Crystal	expt.	Method	Density [g/cm³]	Energy above competing phases [meV/atom]
α-MnMoO4	density 4.05 g/cm³	r2SCAN+U	4.14	18